{"formula": "amorphous In-Zn oxide (In:Zn = 2:1)", "case": "O atom (bonded to 4 In at 2.12 to 2.24 Å), defect-free, quenched sample 2", "xc": "r2SCAN", "remark": "such values missed their lab check; a learned potential made the glass", "quadrupole coupling C_Q of ¹⁷O [MHz]": -1.86, "field-gradient asymmetry η": 0.54}
{"formula": "amorphous In-Zn-O with In:Zn = 5:1", "case": "O atom (bonded to 2 In and 2 Zn; 3.10 Å from the defect) at interstitial H (charge -1; as a hydroxyl; nearest metals Zn at 2.1 Å, In at 2.5 Å, In at 2.5 Å, In at 2.6 Å and In at 3.2 Å)", "xc": "HSE06 on r2SCAN geometries", "remark": "such values missed their lab check; a learned potential made the glass; it may ionize in a larger cell; metals trap two of the electrons, and in HSE06 such forms are almost never as stable as charge +1", "quadrupole coupling C_Q of ¹⁷O [MHz]": -2.59}
{"formula": "amorphous In2O3", "case": "O atom (bonded to 4 In; 3.57 Å from the defect) at an O vacancy holding two H (charge +2; as one H on metal and a hydroxyl; the missing O was bonded to 4 In; nearest metals In at 2.0 Å, In at 2.3 Å, In at 2.4 Å, In at 3.0 Å and In at 3.7 Å)", "xc": "r2SCAN", "remark": "such values missed their lab check; a learned potential made the glass", "quadrupole coupling C_Q of ¹⁷O [MHz]": 2.62, "field-gradient asymmetry η": 0.80}
{"formula": "amorphous In-Zn-O with In:Zn = 1:3", "case": "O atom (bonded to 2 In and 2 Zn; 2.43 Å from the defect) at interstitial H (charge -1; as a hydroxyl; nearest metals Zn at 2.2 Å, Zn at 2.3 Å, In at 2.5 Å, In at 2.6 Å and In at 2.6 Å)", "xc": "r2SCAN", "remark": "such values missed their lab check; a learned potential made the glass; it may ionize in a larger cell; metals trap two of the electrons, and in HSE06 such forms are almost never as stable as charge +1; includes a lasting rearrangement of the glass", "quadrupole coupling C_Q of ¹⁷O [MHz]": 1.83, "field-gradient asymmetry η": 0.17}
{"formula": "amorphous InGaZnO_x (In/Ga/Zn molar ratio 2/1/2)", "case": "O atom (bonded to 2 In and 1 Zn; 3.57 Å from the defect) at an O vacancy holding one H (charge +1; as H on metal; the missing O was bonded to 3 In and 1 Zn; nearest metals Zn at 1.8 Å, In at 2.2 Å, In at 2.4 Å, In at 2.6 Å and In at 3.2 Å)", "xc": "LAK on r2SCAN geometries", "remark": "such values missed their lab check; a learned potential made the glass", "quadrupole coupling C_Q of ¹⁷O [MHz]": 5.03}
{"formula": "amorphous InGaZnO_x (In/Ga/Zn molar ratio 1/3/2)", "case": "O atom (bonded to 2 Ga and 1 Zn; 2.58 Å from the defect) at an O vacancy (charge 0; the missing O was bonded to 2 In, 1 Ga and 1 Zn; nearest metals In at 1.8 Å, In at 1.9 Å, Ga at 2.2 Å, Zn at 2.5 Å and Ga at 3.6 Å)", "xc": "LAK on r2SCAN geometries", "remark": "such values missed their lab check; a learned potential made the glass; the sign means little, as η is near 1", "quadrupole coupling C_Q of ¹⁷O [MHz]": -4.33}
{"formula": "amorphous InGaZnO_x (In/Ga/Zn molar ratio 3/1/2)", "case": "O atom (bonded to 3 In and 1 Ga; 2.59 Å from the defect) at an O vacancy holding one H (charge -1; as H on metal; the missing O was bonded to 4 In; nearest metals In at 1.9 Å, In at 2.0 Å, In at 2.3 Å, In at 2.3 Å and Ga at 3.5 Å)", "xc": "HSE06 on r2SCAN geometries", "remark": "such values missed their lab check; a learned potential made the glass; metals trap two of the electrons, and in HSE06 such forms are almost never as stable as charge +1", "quadrupole coupling C_Q of ¹⁷O [MHz]": -2.55}
{"formula": "amorphous In-Zn oxide (In:Zn = 1:1)", "case": "O atom (bonded to 4 Zn; 3.99 Å from the defect) at interstitial H (charge -1; as a hydroxyl; nearest metals Zn at 2.4 Å, Zn at 2.6 Å, Zn at 2.7 Å, Zn at 2.7 Å and Zn at 2.9 Å)", "xc": "LAK on r2SCAN geometries", "remark": "such values missed their lab check; a learned potential made the glass; it may ionize in a larger cell; metals trap two of the electrons, and in HSE06 such forms are almost never as stable as charge +1; includes a lasting rearrangement of the glass", "quadrupole coupling C_Q of ¹⁷O [MHz]": 1.06}
{"formula": "amorphous InGaZnO4 of low density (5.24 g/cm³)", "case": "O atom (bonded to 1 Ga and 2 Zn; 3.07 Å from the defect) at an O vacancy (charge 0; the missing O was bonded to 1 Ga and 3 Zn; nearest metals Ga at 1.6 Å, Zn at 1.7 Å, Zn at 2.5 Å, Zn at 2.6 Å and Zn at 3.7 Å)", "xc": "r2SCAN", "remark": "such values missed their lab check; a learned potential made the glass", "quadrupole coupling C_Q of ¹⁷O [MHz]": 5.39, "field-gradient asymmetry η": 0.12}
{"formula": "amorphous InGaZnO_x (In/Ga/Zn molar ratio 1/2/1)", "case": "O atom (bonded to 3 In and 1 Ga; 3.02 Å from the defect) at an O vacancy (charge 0; the missing O was bonded to 1 In, 2 Ga and 1 Zn; nearest metals In at 1.4 Å, Ga at 1.8 Å, Zn at 2.5 Å, Ga at 2.5 Å and Ga at 3.5 Å)", "xc": "HSE06 on r2SCAN geometries", "remark": "such values missed their lab check; a learned potential made the glass; the sign means little, as η is near 1", "quadrupole coupling C_Q of ¹⁷O [MHz]": -2.25}
{"formula": "amorphous Ga2O3", "case": "O atom (bonded to 3 Ga at 1.83 to 1.96 Å), defect-free, quenched sample 1", "xc": "HSE06 on r2SCAN geometries", "remark": "such values missed their lab check; a learned potential made the glass", "quadrupole coupling C_Q of ¹⁷O [MHz]": 5.91}
{"formula": "amorphous Ga-Zn oxide (Ga:Zn = 1:2)", "case": "O atom (bonded to 1 Ga and 3 Zn; 2.94 Å from the defect) at an O vacancy holding one H (charge +1; as H on metal; the missing O was bonded to 2 Ga and 1 Zn; nearest metals Ga at 1.7 Å, Zn at 2.9 Å, Ga at 3.0 Å, Zn at 3.4 Å and Zn at 3.4 Å)", "xc": "r2SCAN", "remark": "such values missed their lab check; a learned potential made the glass", "quadrupole coupling C_Q of ¹⁷O [MHz]": 2.86, "field-gradient asymmetry η": 0.66}
{"formula": "amorphous InGaZnO_x (In/Ga/Zn molar ratio 2/1/1)", "case": "O atom (bonded to 3 In and 1 Zn at 1.98 to 2.48 Å), defect-free, melt-quenched sample 3", "xc": "r2SCAN", "remark": "such values missed their lab check; a learned potential made the glass; the sign means little, as η is near 1", "quadrupole coupling C_Q of ¹⁷O [MHz]": -0.99, "field-gradient asymmetry η": 0.99}
{"formula": "amorphous In-Ga-O with In:Ga = 1:5", "case": "O atom (bonded to 1 In and 2 Ga; 3.73 Å from the defect) at interstitial H (charge -1; as H on metal; nearest metals Ga at 1.5 Å, Ga at 2.8 Å, Ga at 3.1 Å, Ga at 3.3 Å and In at 3.4 Å)", "xc": "HSE06 on r2SCAN geometries", "remark": "such values missed their lab check; a learned potential made the glass; usually not the lowest form at this charge", "quadrupole coupling C_Q of ¹⁷O [MHz]": 6.55}
{"formula": "amorphous Ga-Zn-O with Ga:Zn = 2:1", "case": "O atom (bonded to 3 Ga; 2.64 Å from the defect) at an O vacancy (charge 0; the missing O was bonded to 3 Ga; nearest metals Ga at 1.4 Å, Ga at 1.6 Å, Ga at 2.3 Å, Ga at 3.4 Å and Zn at 3.4 Å)", "xc": "r2SCAN", "remark": "such values missed their lab check; a learned potential made the glass", "quadrupole coupling C_Q of ¹⁷O [MHz]": 5.06, "field-gradient asymmetry η": 0.42}
{"formula": "amorphous InGaZnO_x (In/Ga/Zn molar ratio 3/1/1)", "case": "O atom (bonded to 1 Ga and 2 Zn; 3.08 Å from the defect) at an O vacancy holding one H (charge +1; as H on metal; the missing O was bonded to 2 In and 1 Zn; nearest metals In at 1.9 Å, In at 2.2 Å, Zn at 3.0 Å, Ga at 3.2 Å and In at 3.7 Å)", "xc": "LAK on r2SCAN geometries", "remark": "such values missed their lab check; a learned potential made the glass; includes a lasting rearrangement of the glass; the sign means little, as η is near 1", "quadrupole coupling C_Q of ¹⁷O [MHz]": -3.96}
{"formula": "amorphous InGaZnO_x (In/Ga/Zn molar ratio 2/2/1)", "case": "O atom (bonded to 3 In and 1 Zn at 2.09 to 2.19 Å), defect-free, melt-quenched sample 6", "xc": "LAK on r2SCAN geometries", "remark": "such values missed their lab check; a learned potential made the glass", "quadrupole coupling C_Q of ¹⁷O [MHz]": 2.12}
{"formula": "amorphous InGaZnO_x (In/Ga/Zn molar ratio 4/1/1)", "case": "O atom (bonded to 3 In and 1 Zn; 3.69 Å from the defect) at an O vacancy (charge 0; the missing O was bonded to 4 In; nearest metals In at 1.7 Å, In at 1.9 Å, In at 2.4 Å, In at 2.7 Å and In at 3.5 Å)", "xc": "HSE06 on r2SCAN geometries", "remark": "such values missed their lab check; a learned potential made the glass", "quadrupole coupling C_Q of ¹⁷O [MHz]": -3.80}
{"formula": "amorphous In-Ga-O with In:Ga = 3:1", "case": "O atom (bonded to 1 In and 2 Ga; 3.89 Å from the defect) at an O vacancy holding one H (charge -1; as H on metal; the missing O was bonded to 2 In and 1 Ga; nearest metals In at 2.0 Å, In at 2.0 Å, In at 3.4 Å, In at 3.4 Å and In at 3.5 Å)", "xc": "LAK on r2SCAN geometries", "remark": "such values missed their lab check; a learned potential made the glass; metals trap two of the electrons, and in HSE06 such forms are almost never as stable as charge +1", "quadrupole coupling C_Q of ¹⁷O [MHz]": 4.67}
{"formula": "amorphous InGaZnO_x (In/Ga/Zn molar ratio 5/1/6)", "case": "O atom (bonded to 2 In and 2 Zn; 2.92 Å from the defect) at an O vacancy holding two H (charge +2; as one H on metal and a hydroxyl; the missing O was bonded to 1 In and 3 Zn; nearest metals Zn at 1.8 Å, In at 2.0 Å, Zn at 2.4 Å, Zn at 2.4 Å and In at 3.6 Å)", "xc": "r2SCAN", "remark": "such values missed their lab check; a learned potential made the glass; includes a lasting rearrangement of the glass; the sign means little, as η is near 1", "quadrupole coupling C_Q of ¹⁷O [MHz]": 1.47, "field-gradient asymmetry η": 0.98}
{"formula": "amorphous In-Zn-O with In:Zn = 1:5", "case": "O atom (bonded to 1 In and 2 Zn; 3.96 Å from the defect) at an O vacancy (charge +2; the missing O was bonded to 3 In; nearest metals In at 2.1 Å, In at 2.3 Å, In at 2.9 Å, Zn at 2.9 Å and Zn at 3.1 Å)", "xc": "r2SCAN", "remark": "such values missed their lab check; a learned potential made the glass; includes a lasting rearrangement of the glass", "quadrupole coupling C_Q of ¹⁷O [MHz]": 4.02, "field-gradient asymmetry η": 0.89}
{"formula": "amorphous Ga-Zn-O with Ga:Zn = 5:1", "case": "O atom (bonded to 3 Ga; 2.89 Å from the defect) at an O vacancy holding two H (charge +2; as one H on metal and a hydroxyl; the missing O was bonded to 3 Ga; nearest metals Ga at 1.8 Å, Ga at 1.9 Å, Ga at 2.2 Å, Ga at 3.4 Å and Ga at 3.7 Å)", "xc": "LAK on r2SCAN geometries", "remark": "such values missed their lab check; a learned potential made the glass", "quadrupole coupling C_Q of ¹⁷O [MHz]": 3.99}
{"formula": "amorphous In-Ga-O with In:Ga = 2:1", "case": "O atom (of a hydroxyl; neighbours In at 2.08 Å (which has 6 O), In at 2.18 Å (5 O); H at 0.995 Å; 1.0 Å from the defect) at interstitial H (charge -1; as a hydroxyl; nearest metals In at 2.5 Å, Ga at 2.5 Å, In at 2.6 Å, In at 2.6 Å and In at 2.9 Å)", "xc": "r2SCAN", "remark": "such values missed their lab check; a learned potential made the glass; it may ionize in a larger cell; metals trap two of the electrons, and in HSE06 such forms are almost never as stable as charge +1; includes a lasting rearrangement of the glass", "quadrupole coupling C_Q of ¹⁷O [MHz]": -4.08, "field-gradient asymmetry η": 0.67}
{"formula": "amorphous Ga-Zn-O with Ga:Zn = 1:5", "case": "O atom (bonded to 1 Ga and 2 Zn at 1.79 to 1.91 Å), defect-free, melt-quenched sample 1", "xc": "r2SCAN with semicore states", "remark": "such values missed their lab check; a learned potential made the glass", "quadrupole coupling C_Q of ¹⁷O [MHz]": 3.56}
{"formula": "amorphous InGaZnO_x (In/Ga/Zn molar ratio 4/2/3)", "case": "O atom (bonded to 3 In and 1 Zn at 1.94 to 2.28 Å), defect-free, melt-quenched sample 2", "xc": "LAK on r2SCAN geometries", "remark": "such values missed their lab check; a learned potential made the glass", "quadrupole coupling C_Q of ¹⁷O [MHz]": -1.90}
{"formula": "amorphous InGaZnO_x (In/Ga/Zn molar ratio 1/3/6)", "case": "O atom (bonded to 1 In, 1 Ga and 2 Zn; 2.99 Å from the defect) at an O vacancy holding one H (charge +1; as H on metal; the missing O was bonded to 1 In, 1 Ga and 2 Zn; nearest metals Ga at 1.9 Å, Zn at 2.0 Å, Zn at 2.4 Å, In at 2.8 Å and Zn at 3.6 Å)", "xc": "LAK on r2SCAN geometries", "remark": "such values missed their lab check; a learned potential made the glass", "quadrupole coupling C_Q of ¹⁷O [MHz]": -2.03}
{"formula": "amorphous In-Ga-O with In:Ga = 1:1", "case": "O atom (bonded to 3 In and 1 Ga at 1.84 to 2.37 Å), defect-free, melt-quenched sample 4", "xc": "HSE06 on r2SCAN geometries", "remark": "such values missed their lab check; a learned potential made the glass", "quadrupole coupling C_Q of ¹⁷O [MHz]": -2.61}
{"formula": "amorphous InGaZnO_x (In/Ga/Zn molar ratio 1/1/4)", "case": "O atom (bonded to 2 In and 1 Zn; 2.29 Å from the defect) at an O vacancy (charge +2; the missing O was bonded to 1 In, 1 Ga and 2 Zn; nearest metals Zn at 1.7 Å, Zn at 2.1 Å, Ga at 2.3 Å, In at 2.7 Å and Zn at 3.1 Å)", "xc": "r2SCAN", "remark": "such values missed their lab check; a learned potential made the glass", "quadrupole coupling C_Q of ¹⁷O [MHz]": 4.62, "field-gradient asymmetry η": 0.54}
{"formula": "amorphous InGaZnO_x (In/Ga/Zn molar ratio 2/1/3)", "case": "O atom (bonded to 1 In and 3 Zn; 3.59 Å from the defect) at an O vacancy (charge 0; the missing O was bonded to 2 In, 1 Ga and 1 Zn; nearest metals In at 1.9 Å, In at 2.2 Å, Ga at 2.4 Å, Zn at 3.0 Å and Zn at 3.4 Å)", "xc": "r2SCAN", "remark": "such values missed their lab check; a learned potential made the glass; includes a lasting rearrangement of the glass", "quadrupole coupling C_Q of ¹⁷O [MHz]": -1.82, "field-gradient asymmetry η": 0.23}
{"formula": "amorphous In-Ga-O with In:Ga = 1:2", "case": "O atom (bonded to 3 In and 1 Ga at 2.11 to 2.31 Å), defect-free, melt-quenched sample 2", "xc": "LAK on r2SCAN geometries", "remark": "such values missed their lab check; a learned potential made the glass", "quadrupole coupling C_Q of ¹⁷O [MHz]": -2.16}